DFT results

[DD-PBE0 on HSE06 geometries] beta-trisilicon tetranitride in P6₃/m, No. 176, C replacing Si, charge -3, spin 1/2, about C1 symmetry, nucleus: N with 3 Si at 1.66 to 1.89 Å, 2.51 Å from the atom with the most spin (remark: this charge is never the stable one): a_iso(¹⁴N) = 8.24 MHz, axial part b of the ¹⁴N hyperfine interaction (A∥ = a_iso + 2b) = 2.01 MHz, ¹⁴N nuclear quadrupole coupling constant = -2.03 MHz, Voronoi spin population of the atom = 0.035 electrons